Simulation summary

HSE gives Mg<sub>Si</sub> in elemental silicon (Si) (charge -1, spin 1/2, about C3v symmetry, nucleus: Si with 3 Si at 2.32 to 2.33 Å and 1 Mg at 2.66 Å, with the most spin) (remark: the isotropic part lacks core polarization) a ²⁹Si principal hyperfine coupling constant (smallest in magnitude) of -43.2 MHz, an intermediate-magnitude principal value of the ²⁹Si hyperfine tensor of -43.2 MHz and a largest-magnitude principal value of the ²⁹Si hyperfine tensor of -194 MHz.